DFT results

LDA (VWN) run on Cs2InTiH6 (Fm-3m) finished: calculated bandgap = 0.0 eV
RPBE run on Ta2W3 (Fmmm), +1% axial strain in the [100] direction finished: calculated bandgap = 0.0 eV
optB88-vdW run on CoAgCu6 (P4/mmm) finished: calculated bandgap = 0.0 eV
PBE+rVV10L run on chalcopyrite CuGaSe2 (I-42d) finished: calculated bandgap = 0.0 eV; vs lab value: band gap 1.68 eV (chalcopyrite)
HSE06@PBE run on HgZnS2 (P3m1), (0001) plane strained biaxially by -1.2% finished: calculated bandgap = 1.4 eV
r2SCAN meta-GGA run on Ga4P3As (Amm2) finished: calculated bandgap = 1.7 eV; vs lab value: GaP0.75As0.25 (alloy, F-43m): band gap 2.12 eV (300 K, indirect, single-crystal epitaxial film, optical measurement)
r²SCAN+D3(BJ) run on AuCuSn2 (P-3m1) finished: calculated bandgap = 0.0 eV
r2SCAN meta-GGA run on Ta5NbC6 (C2/m), -0.8% axial strain in the [100] direction finished: calculated bandgap = 0.0 eV